First-principles data

Ba2PbSnH8 (P4mm) was studied in r²SCAN+rVV10 (remark: doubtful: it includes the strain energy of another functional's geometry), where its heat of formation equals -0.20 eV per atom.